Simulation summary

Q: What does r²SCAN+rVV10 give for a bilayer of α-In2Se3 (fourfold side up) on α-In2Se3 (fourfold side down) midway between AbBcA BcAaB and AbBcA CaBbC stacking (sites lettered from the bottom, anions in capitals) (remark: not checked against measurements)?
A: The energy relative to AbBcA BcAaB stacking is 24.39 meV per unit cell and the interlayer spacing between the facing atomic planes is 3.214 Å.

Task: estimate the r²SCAN+rVV10 result for a bilayer of α-In2Se3-type In2S3 (fourfold side up) on α-In2Se3-type In2S3 (fourfold side down) with its upper layer shifted 5/12 of the cell's long diagonal from AbBcA AbCcA stacking (sites lettered from the bottom, anions in capitals, AbBcA BcAaB is at 1/3) (remark: not checked against measurements).
Answer: energy relative to AbBcA BcAaB stacking 10.58 meV per unit cell and interlayer spacing between the facing atomic planes 3.025 Å

Task: estimate the r²SCAN+rVV10 result for a bilayer of α-In2Se3-type Ga2S3 (fourfold side up) on α-In2Se3-type Ga2S3 (fourfold side down) with its upper layer shifted 7/12 of the cell's long diagonal from AbBcA AbCcA stacking (sites lettered from the bottom, anions in capitals, AbBcA BcAaB is at 1/3) (remark: not checked against measurements).
Answer: energy relative to AbBcA BcAaB stacking 11.58 meV per unit cell and interlayer spacing between the facing atomic planes 3.232 Å